Relaxed structures from a DFT study of Nb on Se's site in free-standing monolayer 2H-MoSe2

They can include metastable forms and reference structures, such as a clean host or a free molecule. Learned potentials proposed many of the starting structures, and made any amorphous part.

A slab (Mo36NbSe71, charge -1, net moment 2 μB), relaxed in r2SCAN+rVV10:
108
Lattice="19.822 0 0 -9.911 17.1663 0 0 0 19" pbc="T T F"
Se -0.001 1.907 7.689
Se 3.348 1.88 7.855
Se 16.481 1.885 7.863
Se -1.652 4.81 7.864
Se 1.646 4.815 7.859
Se 4.959 4.771 7.947
Se 14.86 4.772 7.946
Se -0.001 7.684 7.915
Se 9.91 13.347 7.947
Se -8.215 16.189 7.856
Se -4.903 16.181 7.909
Se 4.907 16.185 7.915
Se 8.213 16.191 7.856
Se 6.618 1.911 7.958
Se 9.911 1.91 7.978
Se 13.205 1.911 7.96
Se 8.26 4.77 7.985
Se 11.559 4.77 7.985
Se -3.312 7.635 7.96
Se 3.31 7.632 7.964
Se 6.608 7.631 7.987
Se 9.909 7.63 7.994
Se 13.211 7.631 7.985
Se -4.959 10.488 7.979
Se -1.655 10.501 7.965
Se 1.655 10.5 7.967
Se 4.958 10.488 7.982
Se 8.258 10.488 7.987
Se 11.561 10.488 7.986
Se -6.607 13.341 7.96
Se -3.294 13.341 7.964
Se 0.001 13.35 7.969
Se 3.296 13.342 7.966
Se 6.607 13.343 7.963
Se -1.638 16.208 7.963
Se 1.641 16.209 7.965
Mo 0 0.078 9.421
Mo -1.579 2.817 9.436
Mo 1.586 2.816 9.422
Mo -0.004 5.764 9.54
Mo -6.565 17.143 9.534
Mo 6.57 17.148 9.538
Mo 9.912 -0.001 9.629
Mo 4.93 2.856 9.579
Mo 8.254 2.857 9.633
Mo 11.567 2.858 9.634
Mo 14.891 2.859 9.581
Mo -3.29 5.7 9.581
Mo 3.284 5.695 9.583
Mo 6.596 5.716 9.632
Mo 9.909 5.721 9.647
Mo 13.222 5.717 9.631
Mo -4.951 8.58 9.634
Mo -1.648 8.586 9.608
Mo 1.645 8.585 9.61
Mo 4.949 8.578 9.637
Mo 8.257 8.584 9.648
Mo 11.562 8.584 9.647
Mo -3.303 11.444 9.63
Mo 0 11.445 9.626
Mo 3.303 11.444 9.632
Mo -6.608 11.45 9.634
Mo 6.607 11.451 9.637
Mo 9.91 11.456 9.633
Mo -8.269 14.33 9.58
Mo -4.948 14.306 9.606
Mo -1.649 14.303 9.625
Mo 1.65 14.304 9.626
Mo 4.949 14.308 9.609
Mo 8.27 14.334 9.582
Mo -3.301 17.158 9.605
Mo 3.302 17.16 9.608
Se 3.168 1.88 11.18
Se 16.652 1.887 11.184
Se -1.569 4.66 11.185
Se 1.557 4.653 11.183
Se -4.964 16.217 11.248
Se -8.305 16.347 11.179
Se 8.309 16.35 11.183
Nb 0.028 1.888 11.311
Se 6.565 1.903 11.26
Se 9.911 1.904 11.289
Se 13.257 1.905 11.262
Se 4.915 4.743 11.258
Se 14.904 4.746 11.258
Se 8.246 4.76 11.294
Se 11.574 4.761 11.294
Se -3.281 7.593 11.262
Se -0.002 7.615 11.253
Se 3.277 7.589 11.264
Se 6.594 7.621 11.296
Se 9.91 7.629 11.305
Se 13.226 7.622 11.294
Se -4.953 10.492 11.29
Se -1.651 10.482 11.28
Se 1.649 10.482 11.281
Se 4.952 10.491 11.292
Se 8.259 10.505 11.296
Se 11.562 10.505 11.294
Se -6.626 13.391 11.261
Se -3.309 13.356 11.278
Se 0 13.351 11.284
Se 3.309 13.357 11.28
Se 6.627 13.393 11.263
Se 9.911 13.399 11.258
Se -1.658 16.214 11.278
Se 1.659 16.215 11.279
Se 4.967 16.221 11.251

A slab (Mo36NbSe71, charge -1), relaxed in HSE06:
108
Lattice="19.6876 0 0 -9.8438 17.05 0 0 0 19" pbc="T T F"
Se 1.67 4.948 7.73
Se 8.029 15.969 7.728
Se 3.372 1.87 7.88
Se 16.44 1.866 7.909
Se -1.601 4.72 7.907
Se 8.239 4.729 7.945
Se 4.951 4.758 7.915
Se -0.014 7.635 7.912
Se 6.585 7.583 7.914
Se 9.877 7.559 7.945
Se 3.298 7.672 7.874
Se -1.664 10.442 7.946
Se 4.901 10.431 7.899
Se 8.21 10.399 7.914
Se 11.508 10.394 7.946
Se 1.61 10.46 7.912
Se 6.488 13.199 7.875
Se 9.839 13.228 7.916
Se -0.038 13.282 7.948
Se 3.229 13.265 7.912
Se -8.141 16.044 7.886
Se 1.609 16.11 7.946
Se 4.862 16.085 7.912
Se 6.585 1.907 7.959
Se 9.861 1.897 7.967
Se 13.144 1.891 7.95
Se 11.523 4.722 7.963
Se 14.813 4.709 7.97
Se -3.27 7.563 7.95
Se 13.156 7.552 7.963
Se -4.917 10.404 7.967
Se -6.565 13.239 7.96
Se -3.304 13.27 7.97
Se -4.917 16.101 7.962
Se -1.658 16.116 7.969
Se 0.126 1.821 8.1
Mo 1.851 3.148 9.41
Mo 9.671 16.717 9.413
Mo 0.053 5.721 9.526
Mo 3.297 5.796 9.512
Mo 8.112 14.138 9.513
Mo 6.554 16.98 9.526
Mo 6.549 0.013 9.619
Mo 9.835 0.004 9.614
Mo -1.608 2.824 9.554
Mo 8.222 2.849 9.61
Mo 11.513 2.833 9.614
Mo 14.812 2.794 9.593
Mo 4.932 2.867 9.578
Mo -3.217 5.667 9.593
Mo 6.587 5.698 9.569
Mo 9.872 5.674 9.602
Mo 13.163 5.662 9.615
Mo -4.9 8.506 9.614
Mo -1.643 8.546 9.589
Mo 8.217 8.518 9.572
Mo 11.507 8.507 9.602
Mo 1.648 8.571 9.552
Mo 4.93 8.555 9.551
Mo 6.539 11.344 9.552
Mo 9.842 11.34 9.569
Mo 13.127 11.35 9.611
Mo -3.29 11.372 9.614
Mo -0.018 11.385 9.59
Mo 3.26 11.378 9.563
Mo -4.942 14.215 9.62
Mo -1.663 14.221 9.615
Mo 1.615 14.213 9.59
Mo 4.883 14.177 9.552
Mo 11.465 14.19 9.578
Mo -6.543 17.046 9.601
Mo 3.261 17.041 9.589
Nb 0.562 1.568 10.8
Se 16.52 1.819 11.217
Se 3.228 1.937 11.224
Se -1.519 4.675 11.219
Se 14.834 4.697 11.24
Se 1.687 4.844 11.196
Se 4.911 4.797 11.188
Se 8.21 4.752 11.244
Se 0.021 7.594 11.199
Se 3.293 7.634 11.203
Se 6.565 7.592 11.212
Se 9.851 7.574 11.24
Se 1.634 10.436 11.224
Se 4.908 10.426 11.211
Se 8.191 10.411 11.212
Se 11.474 10.407 11.244
Se 6.517 13.222 11.203
Se 9.785 13.242 11.189
Se 3.262 13.256 11.224
Se 8.127 16.006 11.2
Se -8.268 16.136 11.221
Se 4.916 16.075 11.2
Se 6.554 1.927 11.252
Se 9.86 1.899 11.262
Se 13.167 1.873 11.253
Se 11.514 4.727 11.26
Se -3.243 7.552 11.253
Se 13.148 7.557 11.261
Se -4.919 10.405 11.263
Se -1.64 10.426 11.251
Se -6.597 13.256 11.253
Se -3.3 13.266 11.267
Se -0.014 13.268 11.25
Se -4.935 16.112 11.272
Se -1.653 16.116 11.267
Se 1.635 16.098 11.251

A slab (Mo36NbSe71, charge -1, net moment 2 μB), relaxed in HSE06:
108
Lattice="19.6876 0 0 -9.8438 17.05 0 0 0 19" pbc="T T F"
Se 0 1.894 7.693
Se 3.324 1.867 7.837
Se 16.37 1.872 7.841
Se -1.64 4.779 7.842
Se 1.636 4.783 7.839
Se -8.159 16.079 7.837
Se 8.161 16.082 7.838
Se 6.571 1.899 7.933
Se 9.844 1.898 7.949
Se 13.118 1.898 7.932
Se 4.925 4.738 7.923
Se 14.76 4.739 7.92
Se -3.288 7.582 7.933
Se 0 7.632 7.888
Se 3.288 7.58 7.937
Se -4.925 10.418 7.949
Se -1.643 10.43 7.936
Se 1.645 10.43 7.937
Se -6.562 13.252 7.933
Se -3.272 13.251 7.935
Se 0.001 13.26 7.938
Se 3.274 13.252 7.937
Se 6.564 13.253 7.936
Se 9.844 13.257 7.923
Se -4.871 16.073 7.885
Se -1.627 16.099 7.935
Se 1.63 16.099 7.935
Se 4.876 16.076 7.888
Se 8.204 4.738 7.956
Se 11.481 4.738 7.955
Se 6.564 7.578 7.958
Se 9.843 7.578 7.963
Se 13.122 7.579 7.955
Se 4.925 10.417 7.952
Se 8.203 10.418 7.958
Se 11.483 10.418 7.956
Mo 0.003 0.062 9.402
Mo -1.583 2.808 9.411
Mo 1.589 2.807 9.401
Mo -0.003 5.73 9.51
Mo -6.519 17.025 9.507
Mo 6.523 17.029 9.509
Mo 9.845 -0.001 9.592
Mo 4.9 2.839 9.552
Mo 8.199 2.838 9.598
Mo 11.489 2.839 9.597
Mo 14.788 2.841 9.551
Mo -3.27 5.664 9.551
Mo 3.266 5.661 9.554
Mo 6.553 5.678 9.598
Mo 9.843 5.683 9.609
Mo 13.133 5.679 9.595
Mo -4.918 8.523 9.597
Mo -1.636 8.53 9.573
Mo 1.635 8.529 9.575
Mo 4.917 8.522 9.601
Mo 8.202 8.526 9.611
Mo 11.485 8.526 9.609
Mo -6.562 11.372 9.598
Mo -3.28 11.366 9.592
Mo 0 11.369 9.589
Mo 3.281 11.367 9.595
Mo 6.563 11.372 9.601
Mo 9.844 11.378 9.597
Mo -8.212 14.229 9.552
Mo -4.913 14.209 9.572
Mo -1.637 14.206 9.588
Mo 1.639 14.207 9.588
Mo 4.916 14.211 9.574
Mo 8.215 14.232 9.553
Mo -3.277 17.042 9.572
Mo 3.279 17.043 9.572
Se 3.156 1.866 11.147
Se 16.53 1.873 11.148
Se -1.56 4.64 11.148
Se 1.551 4.634 11.148
Se -8.242 16.225 11.147
Se 8.246 16.23 11.148
Se 6.525 1.89 11.221
Se 9.845 1.891 11.246
Se 13.164 1.892 11.22
Se 4.886 4.714 11.221
Se 11.495 4.73 11.25
Se 14.8 4.716 11.218
Se -3.26 7.545 11.221
Se 3.258 7.544 11.223
Se -0.002 7.569 11.213
Se 13.136 7.571 11.25
Se -4.919 10.421 11.246
Se -1.639 10.413 11.236
Se 1.639 10.413 11.237
Se 4.919 10.421 11.249
Se -6.578 13.296 11.221
Se -3.284 13.265 11.235
Se 0.001 13.261 11.24
Se 3.286 13.266 11.236
Se 6.58 13.298 11.223
Se 9.845 13.303 11.22
Se -4.927 16.105 11.211
Se -1.645 16.104 11.235
Se 1.647 16.104 11.235
Se 4.93 16.109 11.212
Nb 0.026 1.882 11.307
Se 8.192 4.729 11.251
Se 6.551 7.571 11.252
Se 9.844 7.578 11.26
Se 8.204 10.433 11.252
Se 11.485 10.432 11.251

A slab (Mo36NbSe71, charge -1), relaxed in HSE06:
108
Lattice="19.6876 0 0 -9.8438 17.05 0 0 0 19" pbc="T T F"
Se 0.039 1.918 7.697
Se -8.137 16.072 7.839
Se 16.396 1.847 7.909
Se 3.338 1.88 7.873
Se -1.634 4.799 7.851
Se 1.652 4.789 7.878
Se 0.002 7.627 7.933
Se 4.823 16.047 7.907
Se -4.873 16.077 7.927
Se 8.149 16.118 7.902
Se 6.579 1.902 7.974
Se 9.848 1.896 7.995
Se 13.126 1.889 7.984
Se 4.935 4.745 7.964
Se 8.211 4.74 7.999
Se 11.488 4.733 8
Se 14.766 4.728 7.96
Se -3.289 7.58 7.975
Se 3.294 7.586 7.977
Se 6.569 7.584 8.001
Se 9.846 7.58 8.005
Se 13.124 7.577 7.996
Se -4.926 10.416 7.991
Se -1.647 10.427 7.979
Se 1.64 10.426 7.982
Se 4.925 10.422 7.997
Se 8.202 10.425 8.001
Se 11.482 10.42 7.996
Se -3.275 13.249 7.977
Se 3.26 13.241 7.988
Se -6.563 13.251 7.971
Se -0.007 13.255 7.985
Se 6.559 13.266 7.986
Se 9.836 13.267 7.959
Se -1.633 16.097 7.979
Se 1.613 16.093 7.987
Mo 0.073 0.092 9.413
Mo 1.592 2.807 9.436
Mo -1.519 2.851 9.431
Mo -0.002 5.71 9.539
Mo -6.535 17.035 9.53
Mo 4.908 2.843 9.592
Mo 8.204 2.841 9.642
Mo 11.493 2.834 9.643
Mo 14.798 2.841 9.595
Mo -3.26 5.656 9.588
Mo 3.275 5.667 9.594
Mo 6.56 5.682 9.64
Mo 13.142 5.677 9.637
Mo -4.918 8.521 9.639
Mo -1.637 8.526 9.614
Mo 1.637 8.525 9.617
Mo 4.921 8.525 9.644
Mo -6.564 11.372 9.638
Mo -3.285 11.364 9.636
Mo -0.006 11.363 9.635
Mo 3.274 11.358 9.642
Mo 6.561 11.379 9.645
Mo 9.846 11.387 9.637
Mo -8.214 14.241 9.583
Mo -4.918 14.21 9.61
Mo -1.646 14.204 9.633
Mo 1.624 14.199 9.639
Mo 4.894 14.207 9.625
Mo 8.221 14.243 9.594
Mo -3.281 17.046 9.613
Mo -0.011 17.048 9.64
Mo 3.265 17.026 9.625
Mo 6.422 16.972 9.564
Mo 9.849 5.685 9.653
Mo 8.207 8.53 9.653
Mo 11.487 8.527 9.65
Se 3.163 1.87 11.18
Se 16.558 1.864 11.169
Se -1.55 4.646 11.196
Se 1.562 4.638 11.181
Se 0 7.553 11.245
Se -4.941 16.115 11.238
Se -8.232 16.231 11.188
Se 8.254 16.262 11.167
Nb -0.022 1.848 11.295
Se 6.528 1.893 11.263
Se 9.846 1.892 11.292
Se 13.172 1.888 11.263
Se 4.893 4.718 11.261
Se 8.199 4.733 11.294
Se 11.503 4.729 11.292
Se 14.809 4.712 11.26
Se -3.259 7.539 11.259
Se 3.263 7.546 11.266
Se 6.558 7.575 11.295
Se 9.848 7.581 11.302
Se 13.138 7.57 11.292
Se -4.923 10.419 11.288
Se -1.645 10.407 11.28
Se 1.632 10.404 11.283
Se 4.921 10.423 11.294
Se 8.207 10.44 11.293
Se 11.484 10.436 11.291
Se -6.584 13.301 11.256
Se -3.294 13.264 11.278
Se -0.012 13.254 11.289
Se 3.271 13.252 11.287
Se 6.583 13.309 11.263
Se 9.847 13.315 11.258
Se -1.658 16.102 11.281
Se 1.627 16.098 11.286
Se 4.878 16.078 11.303

A slab (Mo36NbSe71, charge -2, net moment 1 μB), relaxed in r2SCAN+rVV10:
108
Lattice="19.822 0 0 -9.911 17.1663 0 0 0 19" pbc="T T F"
Se 1.67 4.991 7.718
Se 8.075 16.085 7.718
Se 3.381 1.881 7.877
Se 16.549 1.878 7.912
Se -1.611 4.756 7.911
Se 4.97 4.781 7.922
Se 8.287 4.76 7.949
Se 6.622 7.633 7.92
Se 9.938 7.613 7.949
Se -0.014 7.692 7.917
Se 3.317 7.727 7.877
Se -1.669 10.511 7.949
Se 1.624 10.532 7.917
Se 4.934 10.502 7.907
Se 8.263 10.474 7.92
Se 11.583 10.47 7.948
Se 6.529 13.291 7.877
Se 9.907 13.332 7.922
Se 3.254 13.354 7.917
Se -8.197 16.158 7.877
Se -4.926 16.195 7.95
Se 1.625 16.216 7.949
Se 4.894 16.193 7.917
Se 6.634 1.91 7.953
Se 9.927 1.907 7.97
Se 13.23 1.902 7.951
Se 14.911 4.742 7.97
Se 11.596 4.755 7.965
Se -3.292 7.618 7.95
Se 13.242 7.606 7.965
Se -4.947 10.476 7.969
Se -6.597 13.326 7.953
Se -3.312 13.352 7.969
Se -0.029 13.368 7.951
Se -1.657 16.219 7.969
Se 0.12 1.837 8.096
Mo 1.85 3.185 9.408
Mo 9.73 16.831 9.408
Mo 0.055 5.763 9.534
Mo 3.296 5.84 9.52
Mo 8.153 14.251 9.519
Mo 6.599 17.097 9.534
Mo 6.608 0.005 9.623
Mo -1.621 2.843 9.568
Mo 14.907 2.813 9.598
Mo 4.969 2.859 9.579
Mo 8.272 2.863 9.617
Mo 11.59 2.851 9.622
Mo -3.242 5.71 9.598
Mo 6.622 5.733 9.577
Mo 9.933 5.713 9.611
Mo 13.25 5.701 9.621
Mo -4.934 8.564 9.622
Mo -1.656 8.606 9.599
Mo 1.66 8.633 9.564
Mo 4.958 8.613 9.565
Mo 8.268 8.577 9.583
Mo 11.581 8.568 9.61
Mo -3.304 11.446 9.623
Mo 6.583 11.426 9.565
Mo 9.908 11.425 9.577
Mo 13.219 11.431 9.617
Mo -0.013 11.461 9.602
Mo 3.282 11.456 9.577
Mo -8.251 14.293 9.579
Mo -4.96 14.302 9.623
Mo -1.662 14.311 9.624
Mo 1.63 14.307 9.602
Mo 4.916 14.273 9.564
Mo -6.56 17.138 9.591
Mo -0.002 17.164 9.623
Mo 3.282 17.158 9.599
Nb 0.56 1.583 10.821
Se 16.633 1.837 11.233
Se 3.227 1.937 11.216
Se -1.535 4.704 11.233
Se 4.929 4.811 11.191
Se 1.685 4.868 11.217
Se 0.019 7.647 11.216
Se 6.604 7.639 11.229
Se 3.31 7.683 11.224
Se 1.647 10.507 11.245
Se 4.942 10.498 11.23
Se 8.249 10.488 11.229
Se 3.286 13.347 11.245
Se 6.563 13.318 11.223
Se 9.861 13.352 11.191
Se 8.189 16.133 11.216
Se 4.95 16.187 11.215
Se -8.323 16.263 11.216
Se 6.597 1.928 11.267
Se 9.924 1.91 11.275
Se 13.255 1.888 11.268
Se 14.935 4.729 11.252
Se 8.258 4.78 11.257
Se 11.589 4.76 11.274
Se -3.267 7.604 11.268
Se 9.914 7.627 11.255
Se 13.235 7.61 11.274
Se -4.952 10.477 11.275
Se -1.648 10.495 11.27
Se 11.551 10.485 11.256
Se -6.63 13.349 11.267
Se -3.314 13.351 11.281
Se -0.008 13.356 11.269
Se -4.954 16.211 11.282
Se -1.657 16.22 11.281
Se 1.649 16.206 11.27

A slab (Mo36NbSe71, charge -2, net moment 3 μB), relaxed in r2SCAN+rVV10:
108
Lattice="19.822 0 0 -9.911 17.1663 0 0 0 19" pbc="T T F"
Se 1.653 4.929 7.735
Se 8.12 16.131 7.734
Se 3.375 1.875 7.823
Se -8.196 16.169 7.824
Se 0.073 1.865 7.889
Se 6.634 1.905 7.93
Se 13.227 1.908 7.935
Se 16.535 1.892 7.876
Se -1.63 4.764 7.875
Se 4.97 4.767 7.9
Se 8.281 4.762 7.933
Se 14.894 4.753 7.945
Se -3.298 7.619 7.936
Se 6.619 7.632 7.908
Se 9.932 7.618 7.935
Se -0.014 7.679 7.899
Se 3.312 7.692 7.873
Se -1.666 10.509 7.938
Se 1.632 10.521 7.909
Se 4.941 10.499 7.901
Se 8.263 10.48 7.908
Se 11.58 10.476 7.933
Se -6.592 13.332 7.93
Se 6.557 13.313 7.872
Se 9.92 13.341 7.9
Se -0.021 13.364 7.941
Se 3.267 13.354 7.908
Se -4.945 16.207 7.949
Se 1.629 16.216 7.937
Se 4.906 16.201 7.898
Se 9.925 1.906 7.954
Se 11.586 4.76 7.95
Se 13.234 7.615 7.95
Se -4.948 10.48 7.955
Se -3.311 13.357 7.956
Se -1.659 16.217 7.955
Mo 1.804 3.049 9.376
Mo 9.821 16.941 9.375
Mo -1.591 2.828 9.506
Mo 4.958 2.844 9.549
Mo 0.025 5.742 9.511
Mo 3.288 5.785 9.504
Mo -8.243 14.314 9.549
Mo 8.197 14.288 9.503
Mo 6.603 17.134 9.51
Mo 3.29 0.009 9.568
Mo 6.604 0.013 9.605
Mo 9.907 -0.001 9.608
Mo 14.908 2.83 9.576
Mo 8.265 2.863 9.599
Mo 11.585 2.856 9.606
Mo -3.256 5.703 9.576
Mo 6.614 5.728 9.562
Mo 9.925 5.718 9.596
Mo 13.24 5.708 9.604
Mo -4.94 8.568 9.606
Mo -1.655 8.596 9.582
Mo 1.657 8.613 9.551
Mo 4.955 8.598 9.554
Mo 8.266 8.58 9.572
Mo 11.574 8.574 9.597
Mo -6.606 11.439 9.6
Mo -3.304 11.449 9.608
Mo 6.594 11.438 9.554
Mo 9.91 11.436 9.562
Mo -0.007 11.455 9.59
Mo 3.29 11.452 9.566
Mo -4.968 14.303 9.606
Mo -1.658 14.31 9.611
Mo 1.639 14.307 9.589
Mo 4.933 14.286 9.55
Mo 3.292 17.163 9.581
Nb 0.496 1.624 11.022
Se 3.21 1.934 11.239
Se 6.587 1.928 11.248
Se 13.258 1.895 11.247
Se 16.645 1.86 11.196
Se -1.548 4.684 11.197
Se 14.924 4.736 11.236
Se 1.653 4.794 11.168
Se 4.925 4.784 11.175
Se 8.251 4.779 11.241
Se -3.271 7.599 11.247
Se 0.015 7.625 11.198
Se 3.302 7.644 11.202
Se 6.6 7.632 11.217
Se 9.91 7.63 11.244
Se 1.653 10.494 11.23
Se 4.951 10.494 11.216
Se 8.253 10.496 11.217
Se 11.55 10.493 11.241
Se 3.301 13.35 11.23
Se 6.594 13.346 11.201
Se -6.636 13.361 11.248
Se 9.883 13.371 11.175
Se -4.981 16.228 11.245
Se 4.967 16.202 11.197
Se 8.236 16.198 11.168
Se -8.331 16.285 11.237
Se 9.92 1.912 11.258
Se 11.582 4.764 11.259
Se 13.228 7.616 11.259
Se -4.955 10.482 11.259
Se -1.647 10.49 11.252
Se -3.317 13.357 11.266
Se -0.001 13.353 11.255
Se -1.663 16.222 11.266
Se 1.655 16.21 11.252

A slab (Mo36NbSe71, charge -2, net moment 3 μB), relaxed in HSE06:
108
Lattice="19.6876 0 0 -9.8438 17.05 0 0 0 19" pbc="T T F"
Se 1.641 4.904 7.743
Se 8.057 16.018 7.743
Se 3.357 1.859 7.832
Se -8.135 16.057 7.833
Se 0.077 1.85 7.929
Se 6.594 1.887 7.931
Se 13.135 1.893 7.937
Se 16.419 1.879 7.882
Se -1.621 4.732 7.882
Se 4.931 4.734 7.911
Se 8.223 4.729 7.934
Se 11.506 4.727 7.95
Se 14.792 4.721 7.948
Se -3.275 7.569 7.937
Se -0.015 7.624 7.908
Se 3.287 7.646 7.877
Se 6.572 7.581 7.911
Se 9.862 7.568 7.937
Se 13.144 7.564 7.95
Se -1.653 10.436 7.941
Se 4.906 10.429 7.906
Se 8.205 10.411 7.911
Se 11.501 10.407 7.934
Se 1.62 10.45 7.914
Se -6.54 13.238 7.931
Se 6.506 13.222 7.877
Se -0.02 13.272 7.945
Se 3.244 13.263 7.914
Se 9.85 13.255 7.911
Se 1.619 16.105 7.94
Se 4.874 16.092 7.908
Se 9.858 1.892 7.956
Se -4.913 10.409 7.957
Se -3.284 13.264 7.958
Se -4.909 16.095 7.959
Se -1.645 16.104 7.958
Mo 1.812 3.043 9.381
Mo 9.752 16.801 9.381
Mo -1.601 2.818 9.509
Mo 4.937 2.818 9.547
Mo 0.023 5.703 9.514
Mo 3.261 5.759 9.505
Mo -8.175 14.209 9.547
Mo 8.127 14.188 9.506
Mo 6.556 17.02 9.514
Mo 3.272 0.007 9.574
Mo 6.569 0.009 9.604
Mo 8.211 2.843 9.594
Mo 11.505 2.837 9.6
Mo 14.8 2.812 9.573
Mo -3.238 5.668 9.573
Mo 6.571 5.691 9.558
Mo 9.857 5.678 9.589
Mo 13.147 5.671 9.597
Mo -4.907 8.509 9.6
Mo -1.645 8.539 9.579
Mo 4.921 8.541 9.552
Mo 8.206 8.523 9.567
Mo 11.496 8.517 9.589
Mo 1.645 8.558 9.551
Mo -6.56 11.36 9.595
Mo -3.28 11.37 9.604
Mo -0.008 11.377 9.587
Mo 3.266 11.375 9.565
Mo 6.548 11.359 9.552
Mo 9.841 11.356 9.558
Mo -4.927 14.198 9.604
Mo -1.646 14.211 9.608
Mo 1.628 14.21 9.587
Mo 4.895 14.188 9.551
Mo -0.002 17.047 9.604
Mo 3.267 17.047 9.579
Nb 0.511 1.601 11.003
Se 3.197 1.921 11.237
Se 6.551 1.912 11.241
Se 9.854 1.899 11.246
Se 13.164 1.883 11.237
Se 16.519 1.852 11.193
Se -1.548 4.659 11.193
Se 8.195 4.747 11.228
Se 11.501 4.732 11.245
Se 14.817 4.707 11.223
Se 1.645 4.772 11.168
Se 4.892 4.752 11.161
Se -3.252 7.549 11.237
Se 0.013 7.575 11.19
Se 3.279 7.6 11.197
Se 6.556 7.581 11.206
Se 9.842 7.579 11.228
Se 13.137 7.566 11.245
Se -4.921 10.409 11.246
Se -1.637 10.417 11.243
Se 1.64 10.425 11.223
Se 4.916 10.423 11.207
Se 8.197 10.424 11.206
Se 11.471 10.421 11.229
Se -6.584 13.263 11.242
Se -0.001 13.261 11.246
Se 3.276 13.259 11.223
Se 6.542 13.251 11.197
Se 9.814 13.28 11.161
Se -4.941 16.114 11.237
Se 1.644 16.1 11.243
Se 4.93 16.092 11.19
Se 8.173 16.081 11.168
Se -8.27 16.166 11.236
Se -3.289 13.263 11.257
Se -1.646 16.109 11.257

A slab (Mo36NbSe71, charge +1), relaxed in HSE06:
108
Lattice="19.6876 0 0 -9.8438 17.05 0 0 0 19" pbc="T T F"
Se -0.003 1.893 7.689
Se 16.339 1.858 7.849
Se -1.631 4.811 7.845
Se -8.133 16.073 7.845
Se 8.137 16.063 7.848
Se 3.287 1.894 7.913
Se 1.643 4.741 7.913
Se 0.01 7.617 7.949
Se -4.882 16.092 7.949
Se 6.558 1.906 7.993
Se 9.838 1.902 8.007
Se 13.114 1.904 7.984
Se 4.924 4.737 7.985
Se 8.199 4.738 8.01
Se 11.475 4.737 8
Se 14.754 4.738 7.957
Se -3.289 7.587 7.967
Se 3.289 7.568 7.993
Se 6.562 7.573 8.01
Se 9.838 7.574 8.007
Se 13.118 7.578 7.992
Se -4.924 10.418 7.989
Se -1.638 10.431 7.984
Se 1.651 10.427 7.994
Se 4.925 10.41 8.007
Se 8.199 10.41 8
Se 11.482 10.413 7.992
Se -6.558 13.25 7.967
Se 6.565 13.246 7.984
Se -3.27 13.257 7.984
Se 0.006 13.264 7.997
Se 3.28 13.253 7.996
Se 9.84 13.25 7.957
Se -1.629 16.107 7.994
Se 1.633 16.105 7.996
Se 4.886 16.082 7.959
Mo -0.012 0.043 9.383
Mo -1.609 2.81 9.384
Mo 3.284 0.007 9.548
Mo 16.414 0.004 9.544
Mo 1.515 2.769 9.502
Mo 0.007 5.683 9.548
Mo 6.559 0.003 9.631
Mo 13.132 0.006 9.631
Mo 4.881 2.843 9.62
Mo 14.804 2.842 9.593
Mo 3.262 5.647 9.619
Mo -3.265 5.658 9.58
Mo 13.132 5.679 9.637
Mo -4.92 8.519 9.636
Mo -1.638 8.521 9.617
Mo 1.641 8.52 9.631
Mo -6.566 11.371 9.636
Mo -3.282 11.366 9.638
Mo 0.003 11.366 9.644
Mo 9.843 11.374 9.637
Mo -8.217 14.235 9.58
Mo -4.924 14.212 9.617
Mo -1.639 14.211 9.644
Mo 1.647 14.212 9.649
Mo 4.931 14.211 9.631
Mo 8.223 14.241 9.593
Mo 9.846 0.005 9.653
Mo 8.192 2.844 9.657
Mo 11.489 2.846 9.652
Mo 6.552 5.677 9.658
Mo 9.842 5.683 9.661
Mo 4.918 8.514 9.657
Mo 8.202 8.523 9.66
Mo 11.483 8.524 9.651
Mo 3.287 11.365 9.653
Mo 6.569 11.368 9.652
Se 3.154 1.87 11.22
Se 16.54 1.88 11.219
Se -1.568 4.631 11.169
Se 1.556 4.638 11.219
Se -0.004 7.546 11.248
Se -4.952 16.115 11.248
Se -8.259 16.218 11.169
Se 8.257 16.225 11.219
Nb -0.286 1.727 11.262
Se 6.519 1.894 11.285
Se 9.843 1.898 11.304
Se 13.169 1.906 11.273
Se 4.889 4.717 11.288
Se 8.195 4.734 11.311
Se 11.497 4.737 11.302
Se 14.801 4.726 11.255
Se -3.264 7.54 11.259
Se 3.26 7.54 11.285
Se 6.556 7.571 11.311
Se 9.847 7.579 11.31
Se 13.134 7.573 11.292
Se -4.923 10.419 11.287
Se -1.642 10.407 11.284
Se 1.64 10.409 11.294
Se 4.925 10.416 11.304
Se 8.211 10.429 11.302
Se 11.485 10.43 11.292
Se -6.587 13.295 11.259
Se -3.293 13.266 11.284
Se 0.001 13.261 11.295
Se 3.295 13.268 11.296
Se 6.595 13.293 11.273
Se 9.853 13.296 11.255
Se -1.65 16.107 11.294
Se 1.654 16.111 11.296
Se 4.957 16.123 11.25
